Rb2US3 (C2/m) was studied in DFT-HSE06, where its computed direct band gap equals 2.62 eV.
Within DFT-HSE06, K2Hg(NO3)2 (C2/m) is found to have a computed direct band gap of 4.31 eV, a computed band-gap energy (incl. SOC) of 4.05 eV and a computed minimum direct band gap with spin-orbit coupling of 4.30 eV.
CsRb2KBr4 (P2/m) was studied in r2SCAN+rVV10, where its computed direct band gap equals 4.80 eV.
Within DFT-HSE06, Cs4Mg3F10 (Cmce) is found to have a computed direct band gap of 8.57 eV and a computed band-gap energy (incl. SOC) of 8.53 eV.
LiTaO3 (P4/mbm) was studied in DFT-HSE06, where its computed direct band gap equals 4.25 eV, its computed band-gap energy (incl. SOC) equals 3.75 eV and its computed minimum direct band gap with spin-orbit coupling equals 4.06 eV. Experimentally, LiTaO3 (R3c) has a smallest direct gap of 4.9 eV (298 K) and a band gap of 4.7 eV.
Within DFT-HSE06, MnTaO5 (Pnma) is found to have a computed direct band gap of 2.89 eV and a computed band-gap energy (incl. SOC) of 2.84 eV.
Within DFT-HSE06, MnTa2(P2O7)3 (P21/c) is found to have a computed direct band gap of 2.96 eV and a computed band-gap energy (incl. SOC) of 2.81 eV.
NaBi(CO3)2 (Pmc21) was studied in DFT-HSE06, where its computed direct band gap equals 5.51 eV, its computed band-gap energy (incl. SOC) equals 4.48 eV and its computed minimum direct band gap with spin-orbit coupling equals 4.64 eV.
Rb3EuF7 (Cm) was studied in DFT-HSE06, where its computed direct band gap equals 1.07 eV.
Within DFT-HSE06, CsNaPdBi2 (Cmcm) is found to have a computed direct band gap of 0.97 eV, a computed band-gap energy (incl. SOC) of 0.52 eV and a computed minimum direct band gap with spin-orbit coupling of 0.72 eV.
AgTaWO6 (P-31c) was studied in DFT-HSE06, where its computed direct band gap equals 3.19 eV, its computed band-gap energy (incl. SOC) equals 2.94 eV and its computed minimum direct band gap with spin-orbit coupling equals 3.12 eV.
Cs2NiP2S6 (P21/c) was studied in DFT-HSE06, where its computed direct band gap equals 3.07 eV.
CoAlW2O8 (P-1) was studied in DFT-HSE06, where its computed direct band gap equals 1.05 eV.
Within DFT-HSE06, K3TlCe3S8 (R-3m) is found to have a computed direct band gap of 0.77 eV.
PbMn(PO4)2 (C2/m) was studied in r2SCAN+U, where its computed direct band gap equals 2.14 eV and its computed band-gap energy (incl. SOC) equals 2.09 eV.
C7H7ClO4 (P-1) was studied in DFT-HSE06, where its computed direct band gap equals 3.80 eV and its computed band-gap energy (incl. SOC) equals 3.62 eV.